Computed values

1. bare Pt(111) surface, As atom (bonded to 3 Pt of the surface) of reacted AsH3 (split into As (on Pt) and 3 × H (on Pt)), at a coverage of 0.94/nm²: r²SCAN+rVV10 (remark: other products may be lower) shortest bond length As-Pt (to the surface) 2.37 Å, longest bond length As-Pt (to the surface) 2.40 Å, height above the adsorbate-free surface's top heavy atom 1.8 Å